First-principles data

r2SCAN predicts that Zn₅NbZr₆ (Immm) has a 44 component of the elastic stiffness tensor in Voigt notation of 60.8 GPa, a 55 component of the elastic stiffness tensor in Voigt notation of 18.0 GPa and a 66 component of the elastic stiffness tensor in Voigt notation of 50.3 GPa. r2SCAN + spin-orbit coupling predicts that ZnK₂SbH (P2₁/m) has a r²SCAN bandgap including SOC of 1.99 eV. r2SCAN+U gives ScFeAg₂O₄ (P-3m1) a net magnetization of 0.00 μB per atom. r2SCAN+U+rVV10 predicts that C3H7MnNO6 (Pna21) has a Vzz at the N nucleus of -0.84 ×10²¹ V/m², a ηQ(N) of 0.77, a magnitude of the N quadrupole coupling constant of 0.416 MHz, a highest nuclear quadrupole resonance frequency of nitrogen of 0.392 MHz, a Vzz at the Mn nucleus of -1.37 ×10²¹ V/m² and a ηQ(Mn) of 0.66. r2SCAN shifted to the HSE06 gap gives CuCrTiS4 (P2) a long-wavelength refractive index of 3.66, a clamped-ion dielectric permittivity ε(∞) of 13.4, an optical constant n at 589 nm of 3.80, a long-wavelength refractive-index anisotropy of 0.246, an optical birefringence at 589 nm of 0.960 and a direct absorption onset at α = 1 μm⁻¹ of 1.15 eV. r2SCAN gives Ga₂Ni₂CaB (P4/mmm) an average Bader volume of Ca of 13.1 Å³, an average Bader volume of Ni of 13.2 Å³, an average Bader volume of Ga of 18.3 Å³ and an average Bader volume of B of 10.3 Å³. r2SCAN gives Al₄Ga₃Ag (Imm2) an ε2^inter(0.5 eV) of 254, an ε2^inter(0.75 eV) of 137, an ε2^inter(1 eV) of 94, an ε2^inter(1.25 eV) of 63, an ε2^inter(1.5 eV) of 45 and an ε2^inter(2 eV) of 23. r2SCAN+rVV10 predicts that PdBaAs (P6₃/mmc) has a bandwidth of hyperbolic dispersion of 0.55 eV and a mean imaginary dielectric constant ε₂ due to interband transitions at wavelengths of 800 to 2500 nm of 11. r2SCAN gives NiCoB (Fmmm) a bulk modulus B of 264 GPa. r2SCAN+U gives Ba₂CuP₂O₈ (C2/m) a shortest P–O distance of 1.52 Å, a shortest Cu–O distance of 1.95 Å and a shortest Ba–O distance of 2.63 Å. r2SCAN gives RuCoCaSi₂ (I-4m2) a Vzz at the Ca nucleus of -2.68 ×10²¹ V/m², a ηQ(Ca) of 0.00, a magnitude of the Ca quadrupole coupling constant of 2.65 MHz, a highest nuclear quadrupole resonance frequency of calcium of 0.567 MHz, a Vzz at the Co nucleus of -0.31 ×10²¹ V/m² and a ηQ(Co) of 0.00. r2SCAN predicts that CsFeUN3 (P21/m) has a density-of-states mass of conduction electrons of 10 m_0, a NC (300 K) of 8e+20 per cm³, an energy difference from the first conduction band to the next with the same spin of 0.01 eV, a mh of 1.8 m_0, a density-of-states mass md* for holes of 6.4 m_0 and a NV (300 K) of 4.1e+20 per cm³. r2SCAN shifted to the HSE06 gap gives Na2ReN3 (Cmc21) a na(589 nm) of 2.42, a refractive index at 589 nm for light polarized along b of 2.36 and a n (E ∥ c, λ = 589 nm) of 2.29. r2SCAN predicts that LiSiBS₄ (I-4) has an electron effective mass m* of 0.49 m_0. r2SCAN predicts that Zn₃Rh₂Ti₃ (P-62m) has a 11 component of the elastic stiffness tensor in Voigt notation of 212 GPa, a 12 component of the elastic stiffness tensor in Voigt notation of 113 GPa, a 13 component of the elastic stiffness tensor in Voigt notation of 103 GPa, a 33 component of the elastic stiffness tensor in Voigt notation of 206 GPa and a 44 component of the elastic stiffness tensor in Voigt notation of 61.1 GPa. HSE06 predicts that Fe₄La₃CaO₁₂ (Pm) has a computed bandgap energy of 0.00 eV. r2SCAN+U gives Sr3Fe2RhO9 (P4/mmm) a Fe 3d electron count per atom (filled states) of 5.6, a centre of gravity of the occupied Fe 3d states with respect to the Fermi energy of -6.13 eV, a Rh 4d electron count per atom (filled states) of 6.8, a centre of gravity of the occupied Rh 4d states with respect to the Fermi energy of -4.31 eV, an O 2p electron count per atom (filled states) of 5.1 and a centre of gravity of the occupied O 2p states with respect to the Fermi energy of -2.97 eV. HSE06 gives tellurium dioxide (TeO₂) (P-1) a computed bandgap energy of 3.76 eV. Experiment gives TeO2 (α, P41212) an optical gap of 3.75 eV. r2SCAN+rVV10 gives InY₂RbS₄ (P-6m2) a hull distance of 34 meV per atom, a cohesive energy (E_coh) of 4.96 eV per atom and a density ρ of 4.03 g/cm³. r2SCAN gives Al₂Au₃ (Pnma) an ε2^inter(0.5 eV) of 89, an ε2^inter(0.75 eV) of 49, an ε2^inter(1 eV) of 48, an ε2^inter(1.25 eV) of 46, an ε2^inter(1.5 eV) of 43 and an ε2^inter(2 eV) of 27. r2SCAN+rVV10 predicts that Sn4AsSe7 (Cm) has a mean Bader effective charge QB of Sn of 1.09 e, a mean Bader effective charge QB of As of 0.58 e and a mean Bader effective charge QB of Se of -0.71 e. r2SCAN+U predicts that Co₂MgF₆ (R3) has a bulk modulus B of 70 GPa. r2SCAN+rVV10 gives Tl3La2CeSe6 (C2/m) a formation enthalpy of -1.62 eV per atom. r2SCAN gives Hf₃ScMg₂N₆ (C2/m) a DOS at EF of 0.11 per eV per atom. r2SCAN+U gives PuClF₂ (Cmcm) a computed Eg^dir of 1.30 eV and a computed band gap including spin-orbit coupling of 1.23 eV. r2SCAN predicts that FeLaN₃ (P-1) has an average Bader volume of La of 19.1 Å³, an average Bader volume of Fe of 10.4 Å³ and an average Bader volume of N of 12.2 Å³. r2SCAN gives Ga₃Ba₂Te₆O₁₆F₅ (P4/mbm) a volume of 14.7 Å^3/atom. r2SCAN predicts that PuBrF₂ (Cmcm) has a computed bandgap energy of 0.66 eV. r2SCAN gives Cd₂KAtO₆ (R3) a mean Bader effective charge QB of K of 0.85 e, a mean Bader effective charge QB of Cd of 1.35 e, a mean Bader effective charge QB of At of 3.26 e and a mean Bader effective charge QB of O of -1.14 e. r2SCAN predicts that Sn₄Sr₃RaO₁₂ (Amm2) has a Vzz at the Ra nucleus of 5.02 ×10²¹ V/m², a ηQ(Ra) of 0.65, a Vzz at the Sn nucleus of 0.84 ×10²¹ V/m² and a ηQ(Sn) of 0.71. r2SCAN gives Zn₃Mg₅Sr (Cmcm) a volume of 23.4 Å^3/atom. r2SCAN shifted to the HSE06 gap predicts that LaTiS3 (Pnma) has a na(589 nm) of 3.71, a refractive index at 589 nm for light polarized along b of 1.98 and a n (E ∥ c, λ = 589 nm) of 3.44.